{"compound": "AtSSr", "space_group": "No. 12", "method": "r²SCAN+rVV10", "hole effective mass at 4° from the c* axis [m_e]": 0.69, "m_h* (∥ b) [m_e]": 1.4, "m_h at 4° to [100] [m_e]": 1.4}
{"compound": "RhRu2Zr3", "space_group": "No. 123", "method": "r²SCAN", "compression modulus [GPa]": 187}
{"compound": "Nd2O5Ti", "space_group": "No. 62", "method": "r²SCAN", "electric field gradient (EFG) V_zz at titanium nuclei [×10²¹ V/m²]": -5.17, "EFG asymmetry parameter η at the Ti site": 0.24, "magnitude of the Ti quadrupole coupling constant [MHz]": 30.9, "highest NQR transition frequency for Ti [MHz]": 6.58}
{"compound": "ClHTeZr", "space_group": "No. 160", "method": "HSE", "calculated E_gap [eV]": 2.16}